crystal  symmetry  functional  remark  excess enthalpy over a mechanical mixture of P4/mmm Sr2TiSnO6 and P4/mmm Ca2TiSnO6 [meV atom⁻¹]
SrCaTiSnO6  Pmmm, orthorhombic  HSE  doubtful: it includes the strain energy of another functional's geometry  1.177